{"formula": "potassium indium oxide (KInO2)", "sg": "R-3m", "xc": "optB86b-vdW", "net spin moment [μB/atom]": 0.00}
{"formula": "strontium tin sulfide (SrSnS3)", "sg": "Pnma", "xc": "DFT-r2SCAN", "net spin moment [μB/atom]": 0.00}
{"formula": "CuBS2", "sg": "Pna21", "xc": "DFT-r2SCAN", "net spin moment [μB/atom]": 0.00}
{"formula": "chalcopyrite lithium indium telluride", "sg": "I-42d", "xc": "r2SCAN+rVV10", "net spin moment [μB/atom]": 0.00}
{"formula": "indium hafnium nitride (In2Hf4N3)", "sg": "P-3m1", "xc": "DFT-r2SCAN", "net spin moment [μB/atom]": 0.00}
{"formula": "magnesium cobalt germanide (MgCoGe)", "sg": "P4/nmm", "xc": "DFT-r2SCAN", "remark": "the magnetic order is undecided", "net spin moment [μB/atom]": 0.00}
{"formula": "LaNaSiSe4", "sg": "I-4", "xc": "r2SCAN+rVV10", "net spin moment [μB/atom]": 0.00}
{"formula": "lead zinc fluoride (PbZnF4)", "sg": "I41/a", "xc": "DFT-r2SCAN", "net spin moment [μB/atom]": 0.00}
{"formula": "GdNi5", "sg": "P6/mmm", "experiment": "saturation moment per atom 1.02 μB (CaCu5 type)", "xc": "DFT-r2SCAN", "net spin moment [μB/atom]": 0.87}
{"formula": "KBr", "sg": "Pm-3m", "xc": "DFT-r2SCAN", "net spin moment [μB/atom]": 0.00}
{"formula": "GaOCl", "sg": "P4/nmm", "xc": "r2SCAN+rVV10", "net spin moment [μB/atom]": 0.00}
{"formula": "Rh5Te", "sg": "P4/nmm", "xc": "DFT-r2SCAN", "net spin moment [μB/atom]": 0.00}
{"formula": "lanthanum magnesium iron hydride (LaMgFeH7)", "sg": "R-3m", "xc": "DFT-r2SCAN", "net spin moment [μB/atom]": 0.00}
{"formula": "Y2Pr2O4S3", "sg": "Amm2", "xc": "DFT-r2SCAN", "remark": "4f moments left out", "net spin moment [μB/atom]": 0.00}
{"formula": "Ni-Rh-Pt compound Ni2Rh2Pt", "sg": "I4/mmm", "xc": "DFT-r2SCAN", "net spin moment [μB/atom]": 0.00}
{"formula": "scandium lead hydride (Sc3PbH)", "sg": "Pm-3m", "xc": "r2SCAN+rVV10", "net spin moment [μB/atom]": 0.67}
{"formula": "Zr2BaSeS3", "sg": "I4/mmm", "xc": "r2SCAN+rVV10", "net spin moment [μB/atom]": 0.00}
{"formula": "protactinium iridium boride (PaIr3B2)", "sg": "P6/mmm", "xc": "DFT-r2SCAN", "net spin moment [μB/atom]": 0.00}
{"formula": "promethium palladium arsenide (PmPdAs)", "sg": "P63/mmc", "xc": "DFT-r2SCAN", "remark": "4f moments left out", "net spin moment [μB/atom]": 0.00}
{"formula": "titanium tin carbide (Ti6Sn2C5)", "sg": "R-3m", "xc": "DFT-r2SCAN", "net spin moment [μB/atom]": 0.00}
{"formula": "SnICl", "sg": "Pnma", "xc": "r2SCAN+rVV10", "net spin moment [μB/atom]": 0.00}
{"formula": "rubidium yttrium telluride (RbYTe2)", "sg": "P63/mmc", "xc": "r2SCAN+rVV10", "net spin moment [μB/atom]": 0.00}
{"formula": "DyFeSi", "sg": "P4/nmm", "experiment": "saturation moment per atom 1.73 μB (PbFCl type)", "xc": "DFT-PBEsol", "remark": "4f moments left out", "net spin moment [μB/atom]": 0.00}
{"formula": "hafnium zirconium oxide (HfZrO2)", "sg": "P-6", "xc": "DFT-r2SCAN", "net spin moment [μB/atom]": 0.00}
{"formula": "potassium cobalt oxide (KCo3O6)", "sg": "P-31m", "xc": "r2SCAN+U", "net spin moment [μB/atom]": 0.00}
{"formula": "vanadium nickel boride (VNiB)", "sg": "Cmcm", "xc": "DFT-r2SCAN", "net spin moment [μB/atom]": 0.00}
{"formula": "Pd-Bi compound Pd3Bi", "sg": "Pmma", "xc": "DFT-r2SCAN", "net spin moment [μB/atom]": 0.00}
{"formula": "cobalt chloride", "sg": "P-3m1", "xc": "r2SCAN+rVV10", "net spin moment [μB/atom]": 0.00}
{"formula": "PdWS2", "sg": "P63mc", "xc": "r2SCAN+rVV10", "net spin moment [μB/atom]": 0.00}
{"formula": "Ba-Pd-Pt compound Ba13Pd2Pt5", "sg": "C2/m", "xc": "r2SCAN+rVV10", "net spin moment [μB/atom]": 0.00}
{"formula": "lithium calcium oxide (Li4Ca3O5)", "sg": "R-3m", "xc": "DFT-r2SCAN", "net spin moment [μB/atom]": 0.00}
{"formula": "barium copper silicide (BaCuSi)", "sg": "P63/mmc", "xc": "DFT-r2SCAN", "net spin moment [μB/atom]": 0.00}